Relaxed structures from a DFT study of As on Al's site at the As core of the 90° Shockley partial in AlAs (F-43m)

They can include metastable forms and reference structures, such as a clean host or a free molecule. Learned potentials proposed many of the starting structures, and made any amorphous part.

The defect in the dipole's cell (Al287As289), relaxed in r2SCAN:
576
Lattice="19.6482 -19.728 0.0167 22.0094 19.728 -0.0284 0 0 16.0645" pbc="T T T"
As 20.439 -16.857 0.036
Al 22.74 -16.027 0.032
As 15.681 -13.559 0.032
As 22.633 -13.567 0.019
Al 18.009 -12.734 0.028
As 10.996 -10.286 0.042
As 17.978 -10.272 0.019
Al 20.301 -9.451 0.012
Al 13.327 -9.434 0.017
As 20.336 -6.989 0.006
Al 29.503 -6.259 0
Al 8.614 -6.129 0.03
Al 15.717 -6.149 0.006
As 36.23 -3.753 0.002
As 8.522 -3.673 0.032
As 15.852 -3.693 -0.002
Al 3.816 -2.865 0.029
Al 18.211 -2.868 -0.003
As 38.164 -0.427 0.039
Al 1.104 0.415 0.046
As 35.474 2.82 0.023
Al 37.79 3.708 0.014
Al 16.692 3.762 -0.007
As 30.659 6.104 0.036
As 16.757 6.205 -0.002
As 23.638 6.174 -0.009
Al 33 6.947 0.03
Al 19.05 7.013 -0.008
Al 25.968 6.987 -0.001
As 19.064 9.467 -0.003
As 26.002 9.451 0.002
Al 14.454 10.218 0.011
Al 21.365 10.29 -0.005
Al 28.33 10.276 0.017
As 14.418 12.664 0.047
As 28.302 12.741 0.006
As 21.319 12.751 -0.003
Al 16.694 13.521 -0.006
Al 23.63 13.569 -0.002
As 23.512 16.028 -0.004
Al 18.846 16.844 0.004
Al 31.821 -3.082 0.141
As 3.44 -0.419 0.096
Al 7.939 0.399 0.052
Al 30.642 3.619 0.075
Al 13.98 0.617 0.252
As 32.227 -0.693 0.481
Al 11.658 0.605 1.367
As 34.36 -0.493 1.803
As 12.261 -3.58 1.867
As 28.791 -0.484 1.93
Al 24.377 0.425 1.918
As 10.975 2.932 1.927
As 16.987 -16.839 2.039
Al 19.305 -16.013 2.044
As 19.179 -13.558 2.034
As 26.069 -13.53 1.996
Al 14.482 -12.774 2.043
Al 21.492 -12.738 2.026
As 14.477 -10.29 2.031
As 21.45 -10.279 2.018
As 28.334 -10.285 1.991
Al 16.813 -9.451 2.029
Al 23.757 -9.453 2.012
Al 30.649 -9.533 1.998
Al 9.832 -9.407 2.046
As 30.63 -7.101 1.995
As 16.855 -6.981 2.027
As 23.779 -6.996 2.005
As 9.845 -6.914 2.035
Al 19.192 -6.16 2.016
Al 26.087 -6.194 1.996
Al 12.194 -6.064 1.963
As 5.034 -3.672 2.043
As 19.329 -3.697 2.015
As 26.174 -3.732 1.986
Al 21.668 -2.859 1.994
Al 28.477 -2.944 1.988
Al 35.038 -2.883 1.962
Al 14.704 -2.817 1.988
As 22.024 -0.408 1.975
Al 17.548 0.412 2.026
Al 39.331 0.443 2.007
As 4.234 2.867 2.019
As 17.772 2.873 2
As 24.699 2.876 1.978
Al 34.202 3.512 2.033
Al 20.072 3.711 1.998
Al 27.065 3.675 1.985
Al 6.497 3.751 1.975
Al 13.24 3.796 1.97
As 34.165 6.032 2.038
As 27.145 6.146 2.001
As 13.3 6.232 2
As 20.179 6.172 2
Al 8.718 7.004 1.958
Al 15.606 6.994 2.006
Al 22.488 7.004 2
Al 29.491 6.957 2.044
As 15.612 9.439 2.017
As 29.518 9.443 2.025
As 22.522 9.466 2.004
Al 17.903 10.27 2.004
Al 24.84 10.291 2.008
As 17.859 12.728 1.999
As 24.811 12.756 2.009
Al 20.151 13.559 2.006
Al 27.134 13.592 2.015
As 20.032 16.021 2.001
Al 22.325 16.849 2.003
As 21.995 19.305 2.023
Al 32.916 -6.304 2.088
Al 7.362 -2.795 2.073
As 15.275 -0.422 2.063
Al 4.655 0.421 2.074
As 31.769 2.738 2.12
As 32.845 -3.875 2.188
As 7.033 -0.346 2.192
Al 31.064 0.355 2.343
As 11.8 -0.391 3.681
Al 11.205 -2.762 3.936
Al 27.687 0.412 3.889
As 35.941 0.366 3.879
Al 22.756 -16.024 4.047
As 15.691 -13.568 4.05
As 22.637 -13.568 4.034
Al 18.02 -12.736 4.042
Al 24.936 -12.744 4.021
As 10.996 -10.287 4.047
As 17.983 -10.276 4.033
As 24.887 -10.292 4.016
Al 20.306 -9.454 4.026
Al 27.19 -9.498 4.003
Al 13.318 -9.405 4.027
As 27.182 -7.058 4.003
As 20.34 -6.994 4.019
As 13.338 -6.915 4.004
Al 29.496 -6.342 4.002
Al 22.655 -6.162 4.011
Al 15.697 -6.123 4.032
Al 8.687 -6.011 4.045
As 29.482 -3.922 3.979
As 15.802 -3.656 4.038
As 22.778 -3.702 4.003
As 36.261 -3.689 3.957
Al 3.799 -2.874 4.043
Al 25.095 -2.88 3.993
Al 18.184 -2.85 4.019
As 3.458 -0.421 4.038
As 25.388 -0.424 3.969
Al 1.143 0.428 4.032
Al 14.096 0.391 4.038
Al 20.918 0.426 4.014
As 28.215 2.835 4.016
As 14.33 2.865 3.963
As 21.212 2.88 4.001
As 7.572 3.012 4.009
Al 16.626 3.691 4
Al 23.541 3.713 3.99
Al 37.869 3.705 4.037
Al 9.873 3.783 3.956
As 9.865 6.23 3.96
As 16.725 6.152 4.01
As 23.651 6.178 4.002
Al 32.995 6.948 4.027
Al 12.162 7.019 4.003
Al 19.025 6.982 4.005
Al 25.981 7.002 4.005
As 19.052 9.442 4.006
As 12.156 9.458 4.005
As 26.025 9.475 4.012
Al 14.468 10.226 4.029
Al 21.354 10.275 4.011
Al 28.356 10.318 4.024
As 21.314 12.736 4.011
As 28.363 12.805 4.017
Al 16.712 13.558 3.996
Al 23.622 13.559 4.014
As 23.501 16.018 4.012
Al 18.895 16.848 4.019
As 20.451 -16.848 4.054
As 8.718 -3.495 4.052
As 18.579 -0.408 4.073
As 38.363 -0.386 4.111
As 35.525 2.858 4.078
Al 30.627 3.61 4.109
As 30.654 6.095 4.072
As 14.449 12.668 4.057
Al 31.7 -3.05 4.2
Al 8.054 0.612 4.284
As 31.214 -0.626 4.704
Al 10.376 0.601 5.391
As 28.908 -0.616 5.744
As 34.905 -0.432 5.943
As 10.987 2.935 5.942
As 26.071 -13.524 6.044
Al 21.497 -12.736 6.045
As 14.495 -10.251 6.033
As 21.451 -10.278 6.036
As 28.345 -10.274 6.011
Al 23.757 -9.454 6.022
Al 30.655 -9.497 6.031
Al 16.83 -9.437 6.039
As 30.65 -7.055 6.031
As 16.868 -6.976 6.028
As 23.776 -7 6.02
As 9.843 -6.915 6.05
Al 19.202 -6.158 6.026
Al 26.086 -6.212 6.013
Al 12.191 -6.062 6.032
As 26.16 -3.758 6.005
As 5.012 -3.703 6.042
As 19.335 -3.7 6.017
As 12.251 -3.575 6.031
Al 28.47 -3.033 5.975
Al 21.67 -2.862 6.013
Al 35.161 -2.942 5.989
Al 7.327 -2.811 6.044
As 22.027 -0.414 6.018
Al 24.34 0.444 5.989
As 4.225 2.875 6.047
As 17.748 2.869 6.012
As 24.681 2.892 6.006
Al 13.273 3.727 5.979
Al 20.062 3.701 6.005
Al 27.034 3.709 5.999
Al 6.499 3.754 6.043
As 13.296 6.181 5.995
As 20.173 6.165 6.012
As 27.134 6.171 6.02
As 34.21 6.158 6.038
Al 8.724 7.007 5.98
Al 15.596 6.979 6.018
Al 22.486 6.994 6.009
As 15.61 9.43 6.034
As 22.518 9.456 6.017
As 29.513 9.459 6.038
Al 17.903 10.263 6.009
Al 24.837 10.278 6.02
As 17.866 12.723 5.997
As 24.802 12.74 6.021
Al 20.161 13.552 6.022
Al 27.123 13.57 6.021
As 20.05 16.015 6.023
Al 22.346 16.852 6.03
As 17.002 -16.828 6.095
Al 19.32 -16.005 6.072
As 19.183 -13.551 6.055
Al 14.526 -12.719 6.055
Al 9.832 -9.407 6.051
Al 32.95 -6.279 6.079
As 32.927 -3.829 6.139
Al 14.664 -2.793 6.065
As 6.76 -0.412 6.117
Al 4.489 0.413 6.087
Al 17.379 0.422 6.067
Al 39.454 0.472 6.11
As 31.95 2.844 6.144
Al 34.284 3.695 6.108
Al 29.479 6.979 6.055
As 22.105 19.317 6.05
As 14.995 -0.347 6.186
Al 32.615 0.475 6.379
As 10.227 -0.408 7.689
Al 10.84 -2.787 7.946
As 25.551 -0.414 7.928
Al 27.932 0.421 7.867
Al 36.021 0.435 7.948
Al 24.933 -12.698 8.039
As 24.903 -10.249 8.032
Al 27.214 -9.456 8.019
Al 13.327 -9.426 8.046
Al 20.308 -9.444 8.045
As 13.368 -6.954 8.019
As 20.341 -6.983 8.039
As 27.232 -7.001 8.021
Al 22.66 -6.157 8.029
Al 29.542 -6.218 8.033
Al 15.717 -6.146 8.038
As 36.284 -3.777 8.003
As 15.85 -3.69 8.03
As 22.789 -3.693 8.021
As 29.611 -3.749 8.016
Al 18.208 -2.866 8.03
Al 25.111 -2.862 8.003
As 18.58 -0.423 8.021
Al 20.895 0.431 8.006
As 7.635 2.876 8.024
As 21.197 2.883 8.018
As 28.245 2.861 7.983
As 14.41 3.015 8.013
Al 23.526 3.72 8.013
Al 9.89 3.764 7.957
Al 16.692 3.762 8.023
As 9.86 6.209 7.982
As 16.757 6.205 8.027
As 23.637 6.178 8.024
Al 12.166 6.982 8.004
Al 19.05 7.016 8.02
Al 25.967 6.991 8.031
Al 32.993 6.972 8.049
As 12.158 9.424 8.009
As 19.063 9.471 8.022
As 26.001 9.455 8.035
Al 14.458 10.224 8.042
Al 21.367 10.286 8.027
Al 28.329 10.278 8.047
As 21.325 12.745 8.032
As 28.301 12.743 8.037
Al 16.721 13.496 8.012
Al 23.635 13.565 8.034
As 23.522 16.023 8.038
Al 18.898 16.83 8.035
As 20.456 -16.85 8.084
Al 22.754 -16.019 8.072
As 22.644 -13.558 8.054
As 15.692 -13.538 8.072
Al 18.022 -12.722 8.065
As 10.993 -10.268 8.065
As 17.984 -10.262 8.053
Al 8.613 -6.127 8.061
As 8.521 -3.671 8.065
Al 3.826 -2.868 8.068
As 3.482 -0.419 8.146
As 38.304 -0.428 8.054
Al 1.165 0.426 8.118
Al 7.937 0.4 8.086
As 35.501 2.852 8.084
Al 30.636 3.635 8.111
Al 37.825 3.736 8.069
As 30.656 6.116 8.063
As 14.432 12.674 8.077
Al 31.928 -3.016 8.207
Al 13.98 0.617 8.283
As 32.506 -0.604 8.679
Al 11.658 0.605 9.397
As 34.78 -0.609 9.783
As 12.261 -3.578 9.9
As 28.832 -0.475 9.92
Al 24.371 0.432 9.948
As 26.072 -13.527 10.03
As 21.455 -10.275 10.05
As 28.339 -10.28 10.023
Al 30.654 -9.529 10.029
Al 23.762 -9.448 10.043
As 30.642 -7.094 10.026
As 23.788 -6.99 10.034
Al 19.193 -6.156 10.047
Al 26.097 -6.186 10.024
Al 12.194 -6.061 9.996
As 19.327 -3.693 10.046
As 26.192 -3.722 10.009
Al 35.148 -3.043 10.031
Al 21.665 -2.856 10.024
Al 28.5 -2.937 10.011
Al 14.703 -2.815 10.021
As 22.021 -0.405 10.007
As 10.975 2.931 9.957
As 17.772 2.875 10.032
As 24.696 2.881 10.009
Al 20.071 3.715 10.031
Al 27.062 3.681 10.017
Al 6.501 3.753 10.011
Al 13.241 3.794 10.001
As 13.3 6.23 10.03
As 20.177 6.177 10.031
As 27.144 6.151 10.033
Al 8.721 7.007 9.99
Al 15.607 6.99 10.035
Al 22.488 7.005 10.035
As 15.613 9.435 10.046
As 22.521 9.467 10.04
Al 17.906 10.263 10.036
Al 24.84 10.29 10.044
As 17.863 12.719 10.036
As 24.811 12.754 10.047
Al 20.156 13.549 10.042
As 20.04 16.009 10.046
Al 22.33 16.849 10.044
As 16.992 -16.837 10.092
Al 19.307 -16.008 10.087
As 19.183 -13.553 10.07
Al 14.483 -12.752 10.078
Al 21.496 -12.733 10.06
As 14.478 -10.273 10.062
Al 9.831 -9.401 10.078
Al 16.816 -9.443 10.062
As 16.856 -6.975 10.059
As 9.844 -6.909 10.067
Al 32.931 -6.31 10.125
As 5.036 -3.674 10.084
Al 7.364 -2.797 10.111
As 15.274 -0.421 10.096
Al 4.667 0.423 10.13
Al 17.546 0.413 10.06
Al 39.343 0.439 10.081
As 4.239 2.868 10.059
Al 34.199 3.594 10.08
As 34.153 6.088 10.051
Al 29.488 6.964 10.076
As 29.517 9.448 10.056
Al 27.135 13.59 10.051
As 22.007 19.306 10.062
As 32.89 -3.871 10.244
As 7.041 -0.347 10.234
As 31.767 2.783 10.159
Al 31.069 0.407 10.404
As 11.798 -0.39 11.713
Al 27.705 0.409 11.896
As 24.884 -10.295 12.048
Al 27.187 -9.502 12.034
As 27.178 -7.062 12.033
As 20.34 -6.994 12.049
As 13.339 -6.91 12.037
Al 29.493 -6.353 12.033
Al 22.655 -6.162 12.039
As 29.481 -3.934 12
As 22.779 -3.702 12.028
Al 25.095 -2.879 12.012
Al 11.206 -2.762 11.97
As 25.401 -0.422 11.986
As 38.114 -0.422 12.011
Al 20.919 0.427 12.048
Al 35.739 0.419 11.953
As 28.214 2.835 12.044
As 14.33 2.864 11.995
As 21.212 2.882 12.034
As 7.574 3.008 12.043
Al 16.626 3.691 12.032
Al 23.541 3.714 12.024
Al 9.874 3.779 11.989
As 9.862 6.224 11.992
As 16.724 6.151 12.042
As 23.652 6.178 12.036
Al 12.159 7.01 12.034
Al 19.024 6.983 12.04
Al 25.982 7 12.041
As 12.15 9.447 12.037
As 19.049 9.443 12.044
As 26.026 9.473 12.047
Al 21.352 10.275 12.048
Al 18.87 16.85 12.041
As 20.45 -16.853 12.093
Al 22.753 -16.026 12.084
As 15.682 -13.563 12.079
As 22.634 -13.57 12.068
Al 18.01 -12.737 12.074
Al 24.933 -12.747 12.054
As 10.994 -10.276 12.08
As 17.981 -10.276 12.064
Al 20.304 -9.454 12.057
Al 13.318 -9.399 12.062
Al 15.698 -6.12 12.066
Al 8.689 -6.014 12.082
As 36.267 -3.763 12.071
As 15.803 -3.654 12.071
As 8.72 -3.498 12.088
Al 3.794 -2.874 12.082
Al 18.184 -2.848 12.052
As 3.441 -0.422 12.083
As 18.579 -0.406 12.106
Al 1.117 0.419 12.086
Al 14.095 0.391 12.071
As 35.456 2.862 12.062
Al 37.798 3.704 12.057
As 30.649 6.11 12.105
Al 32.992 6.962 12.066
Al 14.463 10.203 12.06
Al 28.357 10.317 12.06
As 14.444 12.638 12.093
As 21.31 12.736 12.053
As 28.364 12.803 12.053
Al 16.712 13.507 12.053
Al 23.619 13.56 12.052
As 23.495 16.018 12.056
Al 31.694 -3.062 12.242
Al 30.619 3.629 12.156
Al 8.057 0.61 12.324
As 31.173 -0.64 12.697
Al 10.378 0.6 13.428
As 28.887 -0.634 13.764
As 28.334 -10.287 14.044
As 23.765 -7.009 14.049
Al 26.074 -6.222 14.041
As 26.138 -3.768 14.027
As 19.337 -3.701 14.048
Al 28.447 -3.054 13.993
Al 21.674 -2.864 14.042
As 34.78 -0.471 13.974
As 22.037 -0.416 14.046
Al 24.353 0.439 14.015
As 10.989 2.934 13.976
As 17.748 2.87 14.046
As 24.683 2.888 14.038
Al 13.274 3.726 14.013
Al 20.062 3.7 14.039
Al 27.037 3.7 14.035
As 13.295 6.178 14.028
As 20.173 6.164 14.046
Al 8.719 6.997 14.011
Al 22.485 6.993 14.044
As 16.956 -16.854 14.097
Al 19.28 -16.028 14.094
As 19.166 -13.568 14.084
As 26.066 -13.531 14.076
Al 14.514 -12.723 14.085
Al 21.482 -12.748 14.076
As 14.493 -10.253 14.066
As 21.441 -10.288 14.067
Al 23.748 -9.464 14.053
Al 30.644 -9.516 14.062
Al 9.835 -9.413 14.092
Al 16.827 -9.439 14.071
As 30.628 -7.08 14.064
As 16.868 -6.978 14.06
As 9.845 -6.919 14.086
Al 32.93 -6.315 14.108
Al 19.202 -6.159 14.057
Al 12.192 -6.063 14.067
As 5.011 -3.705 14.076
As 12.252 -3.576 14.065
Al 35.094 -2.932 14.058
Al 7.326 -2.813 14.078
Al 14.665 -2.793 14.099
Al 4.483 0.41 14.122
Al 17.379 0.422 14.1
Al 39.251 0.415 14.062
As 4.225 2.871 14.079
Al 6.498 3.749 14.076
Al 34.268 3.691 14.1
As 27.138 6.164 14.055
As 34.199 6.155 14.073
Al 15.596 6.974 14.052
Al 29.481 6.979 14.096
As 15.608 9.422 14.069
As 22.518 9.456 14.052
As 29.514 9.458 14.074
Al 17.901 10.255 14.054
Al 24.836 10.277 14.054
As 17.86 12.711 14.06
As 24.801 12.739 14.055
Al 20.146 13.563 14.057
Al 27.122 13.568 14.055
As 20.02 16.027 14.059
Al 22.314 16.859 14.06
As 21.971 19.316 14.059
As 32.887 -3.883 14.172
As 6.755 -0.414 14.152
As 14.995 -0.347 14.219
As 31.934 2.833 14.166
Al 32.522 0.434 14.392
As 10.229 -0.41 15.725
Al 27.94 0.406 15.915
As 29.524 -3.809 16.044
Al 25.108 -2.869 16.036
Al 10.841 -2.789 15.979
As 25.555 -0.423 15.96
Al 20.902 0.427 16.036
Al 35.806 0.354 16.046
As 28.248 2.849 16.018
As 21.199 2.88 16.05
As 14.41 3.016 16.047
Al 23.528 3.715 16.045
Al 9.89 3.763 15.989
As 9.858 6.206 16.015
Al 12.164 6.979 16.037
As 12.154 9.418 16.042
Al 24.923 -12.71 16.07
As 24.887 -10.264 16.064
Al 27.197 -9.478 16.051
As 13.368 -6.96 16.053
As 27.199 -7.029 16.053
Al 22.655 -6.162 16.061
As 22.786 -3.698 16.053
As 18.585 -0.425 16.053
As 7.636 2.874 16.056
